GGA-PBEsol run on InAgLi₂(110) (space group No. 216), film thickness 11.5 Å finished: mean density of states in a window of roughly ±0.2 eV centred on E_F = 0.410 states/eV per atom
GGA-PBEsol run on tin antimonide (space group No. 123) finished: E_f = -0.01 eV atom⁻¹
GGA-PBE run on ordered Sn₀.₂₅Ge₀.₇₅ (space group No. 186), Al at the Sn position (Al_Sn), with 12.5% aluminum finished: lattice constant a = 4.199 angstrom, unit-cell edge length c = 13.88 angstrom, mean distance between the dopant and its 4 nearest neighbours = 2.504 angstrom, relative change in volume per atom = -1.466 %
PBEsol+D3(BJ) run on zinc-blende BP (space group F-43m), (110) surface, 9.6 Å film finished: ionisation energy = 5.57 eV
r²SCAN run on ordered CdS₀.₅Se₀.₅ (space group No. 166), neutral H interstitial (Hᵢ), cell size N_atoms = 28 finished: mean density of states in a window of roughly ±0.4 eV centred on E_F = 0.073 states/eV per atom
GGA-PBEsol run on NiAl6 (space group R-3m), (11-20) surface, 7.1 Å film finished: mean density of states in a window of roughly ±0.2 eV centred on E_F = 0.462 states/eV per atom
rVV10 run on tungsten diselenide (space group No. 194), neutral native W interstitial (Wᵢ), Se-rich chemical potentials, 24 atoms per supercell, biaxial ε_∥ = -3% in (0001) (remark: doubtful: it includes the strain energy of another functional's geometry) finished: defect formation energy = 6.54 eV
GGA-PBEsol run on L10 PtFe (space group P4/mmm), (110) surface, 5.7 Å film finished: electron work function = 5.09 eV
GGA-PBE run on Ge₅Si₇ (space group No. 156), neutral Ge vacancy (V_Ge) (site 4 of 5), supercell size: 36 atoms, chemical potential limit: Si-rich (remark: doubtful: it includes the strain energy of another functional's geometry) finished: defect formation energy = 3.14 eV
LDA+U run on Co₃LiNa₂O₆(100) (space group No. 12), film thickness 6.3 Å finished: ionisation energy = 4.10 eV
SevenNet-l3i5+D3(BJ) (machine-learned potential) run on sodium tetrathiostannate (space group No. 114) finished: average volume per atom = 22.9 Å³ per atom
GGA-PBE run on ordered In₀.₅Al₀.₅P₀.₅Sb₀.₅(112̄0) (space group No. 160), film thickness 4.3 Å finished: ionisation energy = 5.34 eV
LDA run on L12 Co₃Ta(111) (space group No. 221), film thickness 8.3 Å finished: calculated band gap E_g = 0.00 eV
GGA-PBE run on Al₃PAs₂(112̄0) (space group No. 156), film thickness 4.0 Å finished: ionisation energy = 5.92 eV
r²SCAN run on Al₃NiPtTi(010) (space group No. 38), film thickness 7.8 Å finished: mean density of states in a window of roughly ±0.2 eV centred on E_F = 0.565 states/eV per atom
GGA-PBE run on Zr₄HfC₂N₃ (space group No. 8), neutral native Zr interstitial (Zrᵢ), cell size N_atoms = 30 finished: greatest distance moved by any host atom = 1.268 angstrom
GGA-PBEsol run on Au₄Mn(110) (space group No. 87), film thickness 13.7 Å finished: mean density of states in a window of roughly ±0.2 eV centred on E_F = 0.382 states/eV per atom, spin polarization ratio near the Fermi energy = -24.96 %
GGA-PBEsol run on N-melilite La₂Si₃N₄O₃(100), film thickness 7.8 Å finished: calculated direct gap E_g,dir = 1.744 eV
GGA-PBE run on MoW₂TaSe₈ (space group No. 25), neutral Se on the W site (Se_W) (site 1 of 2), 24-atom supercell, elemental reference states (remark: doubtful: it includes the strain energy of another functional's geometry) finished: defect formation energy = 3.97 eV
HSE run on Al2NP (space group R3m), (11-20) surface, 5.2 Å film finished: calculated direct gap E_g,dir = 1.695 eV
GGA-PBE run on orthorhombic osmium diboride(100) (space group No. 59), film thickness 8.6 Å finished: electron work function = 5.08 eV
PBE+D3(BJ) run on HfSSe (space group P-3m1), sheet, 3 layers finished: cleavage energy = 0.43 J/m2
GGA-PBEsol run on WGeSi(110) (space group No. 107), film thickness 9.2 Å (remark: doubtful) finished: mean density of states in a window of roughly ±0.2 eV centred on E_F = 0.565 states/eV per atom
r2SCAN+rVV10 run on CsCu2Br3 (space group Cmcm), neutral Cs vacancy, 24-atom cell finished: total spin magnetic moment of the cell = 1 μB, maximum atom-resolved spin moment = 0.100 μB